DFT results

Q: What does vdW-DF-cx give for LaYTl2Te2S2 [P2/m] (remark: doubtful: it includes the strain energy of another functional's geometry)?
A: The formation energy referenced to the P2/m phases of LaYTl$_{2}$S$_{4}$ and LaYTl$_{2}$Te$_{4}$ is 84.37 meV atom⁻¹.